Calculated properties

harmonic transition-state theory on r2SCAN+rVV10//rev-vdW-DF2 gives the reaction HCHO* → CH2* + O* on Rh(111) precovered with 1.9 (Cp) per nm² (1.57 nm² cell) (remark: the same calculation in rev-vdW-DF2 missed its lab check on clean surfaces' barriers; the slab's lower magnetic state isn't used) a log10(kf/s⁻¹) at 200 °C of 1.6, a log10(kf/s⁻¹) at 300 °C of 3.7, a log10(kf/s⁻¹) at 400 °C of 5.1 and a log10(k_rev/s⁻¹) at 300 °C, per site at unit coverages of -0.4. harmonic transition-state theory on RPBE//rev-vdW-DF2 gives HCOOH* → COOH* + H* on Ir(111) precovered with 2.9 CH2CHCH2/nm² (simulation cell of 1.03 nm² in the surface plane) (remark: the reactant is unbound in this method, so this means little) a log10(kf/s⁻¹) at 200 °C of 0.9, a log10(kf/s⁻¹) at 300 °C of 2.8 and a log10(kf/s⁻¹) at 400 °C of 4.1. harmonic transition-state theory on r2SCAN+rVV10//rev-vdW-DF2 predicts that the reaction Hf(MeCp)2* → Hf(MeCp)* + (MeCp)* on Si-terminated HfSi(210) (axes b < c < a) (remark: the same calculation in rev-vdW-DF2 missed its lab check on barriers) has a log10(kf/s⁻¹) at 200 °C of 4.1, a log10(kf/s⁻¹) at 300 °C of 5.7, a log10(kf/s⁻¹) at 400 °C of 6.8 and a log10(k_rev/s⁻¹) at 300 °C, per site at unit coverages of 4.5. harmonic transition-state theory on RPBE//rev-vdW-DF2 predicts that the reaction HfBr2* + H* → HfBr* + HBr* on Hf/N-terminated HfN(100) (remark: a lower path, on which other bonds change too, may exist; freeing the products takes more than this barrier; a reactant or product has no intact minimum) has a log10(kf/s⁻¹) at 200 °C, per site at unit coverages of -21.8, a log10(kf/s⁻¹) at 300 °C, per site at unit coverages of -15.7 and a log10(kf/s⁻¹) at 400 °C, per site at unit coverages of -11.3. harmonic transition-state theory on RPBE//rev-vdW-DF2 predicts that the reaction Mo((CH3)3CN)2(N(CH3)2)2* → Mo((CH3)3CN)2(CH3NCH2)(N(CH3)2)* + H* on Mo(110) precovered with 2.3 (CH3)3CN per nm² (1.75 nm² cell) (remark: may be too fast, as any rise to the separated fragments isn't counted; the reactant is unbound in this method, so this means little) has a log10(kf/s⁻¹) at 200 °C of 3.1, a log10(kf/s⁻¹) at 300 °C of 4.8 and a log10(kf/s⁻¹) at 400 °C of 5.9. harmonic transition-state theory on rev-vdW-DF2 gives MoNBr3* → MoBr3* + N* on the Mo/N-terminated β-Mo2N(001) surface (remark: this method missed its lab check on barriers; the barrier may be far too high, as the path may not begin at the reactant's lowest pose; a reactant or product has no intact minimum; further bonds break past the saddle) a log10(kf/s⁻¹) at 200 °C of -0.5, a log10(kf/s⁻¹) at 300 °C of 1.8 and a log10(kf/s⁻¹) at 400 °C of 3.4. harmonic transition-state theory on r2SCAN+rVV10//rev-vdW-DF2 predicts that the dissociation of adsorbed Ni(PF3)2 into adsorbed Ni(PF3) and PF3 on Ni/Si-terminated NiSi(010) (lattice parameters b < a < c) (remark: the same calculation in rev-vdW-DF2 missed its lab check on barriers) has a log10(kf/s⁻¹) at 200 °C of 4.9, a log10(kf/s⁻¹) at 300 °C of 6.3, a log10(kf/s⁻¹) at 400 °C of 7.2 and a log10(k_rev/s⁻¹) at 300 °C, per site at unit coverages of 0.5. harmonic transition-state theory on optB88-vdW//rev-vdW-DF2 predicts that the reaction HN(CH3)2* → N(CH3)2* + H* on Al/Cu-terminated θ-CuAl2(101) (remark: the same calculation in rev-vdW-DF2 missed its lab check on barriers) has a log10(kf/s⁻¹) at 200 °C of 3.9, a log10(kf/s⁻¹) at 300 °C of 5.5, a log10(kf/s⁻¹) at 400 °C of 6.7, a log10(k_rev/s⁻¹) at 300 °C, per site at unit coverages of 2.8 and a base-10 logarithm of the reactive sticking coefficient at 300 °C of -1.6.